First-principles data

[diffusion Monte Carlo on cohesion (with LDA's fixed nodes)] KCaAsO4·8H2O in Amm2: cohesive energy E_coh from diffusion quantum Monte Carlo = 3.83 eV atom⁻¹
[the learned potential PET-MAD, at its own relaxed structure and not DFT's] RuSi2 in C2/m: volume after relaxation with a machine learning potential = 13.86 A^3/atom, MLFF-predicted E_form after MLFF relaxation = -0.507 eV atom⁻¹, ΔE_MLIP vs. competing phases (all phases MLIP-relaxed) = 45 meV/atom [experiment: RuSi2 (phase not stated): formation enthalpy -16 kcal/mol (298 K)]
[r2SCAN+U] CaCu3SnTc3O12 in Pmmn: shear modulus G = 98 GPa, Young modulus = 255 GPa
[r2SCAN] TiAl3-type Pd3Tl in I4/mmm: shear modulus G = 42 GPa, Young modulus = 114 GPa
[r2SCAN+U+rVV10] NiSb3O6 in P2/c: maximum local magnetic moment = 1.66 Bohr magnetons, saturation magnetization = 0.00 T, E(lowest non-FM order) − E(FM) = -22 meV per magnetic atom
[r2SCAN] Ti5NbNi4 in P4/m: bulk modulus B_0 = 161 GPa
[r2SCAN] SrCoN in I4/mmm: net spin moment = 0.00 Bohr magnetons per atom
[r2SCAN] AgRhTe2 in R3m: ρ = 7.69 g/cc, energy above the lowest-energy combination of other phases = 92 meV/atom, atomization energy per atom = 3.47 eV atom⁻¹, electronic DOS g(E_F) = 0.11 per eV per atom
[r2SCAN] Ba5CuC2O2 in Cm (remark: the magnetic order is undecided): net spin moment = 0.02 Bohr magnetons per atom
[r2SCAN+U] Sr2MoO4 in P21/c: maximum local magnetic moment = 1.12 Bohr magnetons, saturation magnetization = 0.23 T, E(lowest non-FM order) − E(FM) = 2 meV per magnetic atom
[r2SCAN] YIr2In in Fm-3m: bulk modulus B_0 = 166 GPa
[r2SCAN+U] TiRu3O6 in P6/mmm: ρ = 5.59 g/cc, energy above the lowest-energy combination of other phases = 298 meV/atom, electronic DOS g(E_F) = 0.30 per eV per atom
[r2SCAN] Th5Pt4Cd in Pmmm: shear modulus G = 25 GPa, Young modulus = 68 GPa
[r2SCAN] CaRuO4 in Pbcn: maximum local magnetic moment = 0.84 Bohr magnetons, saturation magnetization = 0.00 T, E(lowest non-FM order) − E(FM) = -17.8 meV per magnetic atom
[r2SCAN+rVV10] Co3TiS5 in P-6m2: heat of formation = -0.67 eV atom⁻¹
[r2SCAN] NaBrF2 in R-3m: ρ = 3.23 g/cc, energy above the lowest-energy combination of other phases = 39 meV/atom, atomization energy per atom = 2.82 eV atom⁻¹
[r2SCAN+U] Li2NiO2 (131) surface in Cmc21: surface energy σ = 1.08 J/m2
[HSE06] Ruddlesden–Popper Sr3V2O7 in I4/mmm: average volume per atom = 12.5 A^3/atom
[r2SCAN] Sr4Ca4Ti3Ge5O24 in I41/a: net spin moment = 0.00 Bohr magnetons per atom
[DD-RSH-CAM with spin-orbit coupling] gallia in Immm: theoretical VBM–CBM gap = 5.55 eV [experiment: Ga2O3 (C2/m): band gap 4.9 eV (direct)]
[anisotropic Eliashberg theory in r2SCAN] AcNi2Ge in R-3m: T_c (anisotropic Eliashberg, r2SCAN) = 0.0 K
[r2SCAN+U] NiSi2O5 in C2/c: heat of formation = -2.53 eV atom⁻¹
[r2SCAN] Nd2MnTiO6 in P21/c: ρ = 6.54 g/cc, energy above the lowest-energy combination of other phases = -15 meV/atom
[r2SCAN+D4] Fe3VSeS3 in Cc: average volume per atom = 15.4 A^3/atom
[r2SCAN] CuMnS4 in P21/c: bulk modulus B_0 = 75 GPa
[the RPA on a reaction (on r2SCAN's orbitals)] monoclinic indium monoselenide in C2/m: energy cost of releasing solid selenium (RPA) = 1.22 eV per Se atom
[HSE06] MgAl2(CN2)4 in R-3m: theoretical minimum direct band gap = 3.35 eV
[r2SCAN] BaCa2O3 in P2/m: average volume per atom = 16.3 A^3/atom
[r2SCAN] Co4Zn in I4/m: heat of formation = 0.04 eV atom⁻¹
[r2SCAN+rVV10] Pb2SbBr in R-3m: heat of formation = -0.43 eV atom⁻¹
[r2SCAN] ZnPd2SiO5 in P4/nmm: net spin moment = 0.00 Bohr magnetons per atom
[r2SCAN] Zn2TcO4 in C2221: ρ = 6.35 g/cc, energy above the lowest-energy combination of other phases = 19 meV/atom, atomization energy per atom = 4.57 eV atom⁻¹